First-principles data

Measurements on PbZrO3 (Pbam) find a refractive index of 2.18 (at 589 nm, middle principal value). With r2SCAN shifted to the HSE06 gap, we obtain for PbZrO3 [I4/mcm, tetragonal] a refractive index perpendicular to the c axis at 589 nm of 2.48 and a refractive index n in the crystallographic c direction at λ = 589 nm of 2.50.

Calculations on Ca3(SeO4)(TeO3)2 [P21, monoclinic] with r2SCAN shifted to the HSE06 gap yield a refractive index at 589 nm normal to the bc plane of 1.78, a refractive index n in the crystallographic c direction at λ = 589 nm of 1.86 and a refractive index n along [010] at λ = 589 nm of 1.87.

Calculations on SrAg2GaF8 [P2/m] with r2SCAN shifted to the HSE06 gap yield a refractive index n along [010] at λ = 589 nm of 0.87, a n(589 nm) at 7° from the a axis of 1.54 and a refractive index n for 589 nm light polarised almost normal to the a–b plane of 1.69.

Calculations on Mn2O(PO4) [C2/c, monoclinic] with r2SCAN+U shifted to the HSE06 gap yield a refractive index at 589 nm for light polarized at 9° to b of 1.92, a n(589 nm) at 49° from the a axis of 2.24 and a refractive index at 17° from [001] at a wavelength of 589 nm of 3.67.

With r2SCAN shifted to the HSE06 gap, we obtain for RbYMo2O8 [P-3m1, trigonal] a refractive index perpendicular to the c axis at 589 nm of 1.80 and a refractive index n in the crystallographic c direction at λ = 589 nm of 1.84.

With r2SCAN+rVV10 shifted to the HSE06 gap, we obtain for Ca2SnS4 [Ama2, orthorhombic] a refractive index at 589 nm for light polarized along a of 2.42, a refractive index n along [010] at λ = 589 nm of 2.40 and a refractive index n in the crystallographic c direction at λ = 589 nm of 2.49.

With r2SCAN+rVV10 shifted to the HSE06 gap, we obtain for KLiAg2I4 [I222, orthorhombic] a refractive index at 589 nm for light polarized along a of 2.24, a refractive index n along [010] at λ = 589 nm of 2.18 and a refractive index n in the crystallographic c direction at λ = 589 nm of 2.04.

Calculations on InGaAl2O6 [C2/c, monoclinic] with r2SCAN shifted to the HSE06 gap yield a n(589 nm) at 11° from the a axis of 1.78, a refractive index n along [010] at λ = 589 nm of 1.80 and a refractive index at 14° from [001] at a wavelength of 589 nm of 1.86.

Calculations on C10H15N3O4 [Pc, monoclinic] with r2SCAN+rVV10 shifted to the HSE06 gap yield a refractive index at 47° from [001] at a wavelength of 589 nm of 1.57, a refractive index n along [010] at λ = 589 nm of 1.94 and a n(589 nm) at 34° from the a axis of 2.49.

Calculations on Pb5Ga3F19 [I4cm, tetragonal] with r2SCAN shifted to the HSE06 gap yield a refractive index perpendicular to the c axis at 589 nm of 1.71 and a refractive index n in the crystallographic c direction at λ = 589 nm of 1.69.

Calculations on Na2Se2 [P63/mmc, hexagonal] with r2SCAN+rVV10 shifted to the HSE06 gap yield a refractive index perpendicular to the c axis at 589 nm of 1.97 and a refractive index n in the crystallographic c direction at λ = 589 nm of 3.03.

Calculations on CsGdMnSe3 [Cmcm, orthorhombic] with r2SCAN+rVV10 shifted to the HSE06 gap yield a refractive index at 589 nm for light polarized along a of 2.45, a refractive index n along [010] at λ = 589 nm of 2.25 and a refractive index n in the crystallographic c direction at λ = 589 nm of 2.49.

With r2SCAN shifted to the HSE06 gap, we obtain for Na3LiSn2O6 [C2/m] a refractive index at 589 nm normal to the ab plane of 1.76, a refractive index n along [010] at λ = 589 nm of 1.81 and a refractive index at 589 nm for light polarized along a of 1.82.

With r2SCAN shifted to the HSE06 gap, we obtain for Cs3Ga3V4O16 [P-1, triclinic] a refractive index at 589 nm for light polarized at 23° to b of 1.87, a n(589 nm) at 31° from the a axis of 1.93 and a refractive index at 11° from [001] at a wavelength of 589 nm of 1.94.

Calculations on KAgGaF6 [C2, monoclinic] with r2SCAN shifted to the HSE06 gap yield a refractive index at 33° from [001] at a wavelength of 589 nm of 1.42, a n(589 nm) at 35° from the a axis of 1.52 and a refractive index n along [010] at λ = 589 nm of 1.60.

With r2SCAN shifted to the HSE06 gap, we obtain for La(SeH)2Cl [P21/m, monoclinic] a refractive index at 28° from [001] at a wavelength of 589 nm of 2.20, a n(589 nm) at 54° from the a axis of 2.25 and a refractive index n along [010] at λ = 589 nm of 2.25.